Calculated properties

Calculations on Fm-3m Ca(111) on Pnma SrCaSn(101) with r2SCAN+rVV10 (remark: this method failed a lab check: work of separation) yield a W_sep of 1.00 J/m².

Calculations on Sc₂O₃(100)/t-HfO₂(001), fit 2 with r2SCAN+rVV10 yield a W_sep of 1.83 J/m², a closest atomic contact across the interface of 2.10 Å and an interface dipole barrier of -0.386 eV.